{"formula": "Ti5TaAl2C4", "sg": "#156", "case": "zinc substitutional on aluminum (next to 6 Al, 3 Ta and 3 Ti), 25% Zn", "xc": "RPBE", "density of states within about 0.4 eV of the Fermi level [states/eV per atom]": 0.360}
{"formula": "Ta2NbC2Si", "sg": "#107", "case": "titanium substitutional on niobium, 1 in 5", "xc": "PBE", "density of states within about 0.4 eV of the Fermi level [states/eV per atom]": 0.317}